formula & symmetry & case & theory & result \\
\hline
Al3Zn & Pm-3m & - & AM05 & volume per atom 15.4 A^3/atom \\
Pb4SnSe5 & I4/mmm & +1.6% biaxial strain in the (001) plane & GFN1-xTB (tight binding) & energy difference ΔE with respect to the unstrained lattice 11.37 meV/atom; half-trace of the in-plane stress tensor (compression negative) 4.328 GPa \\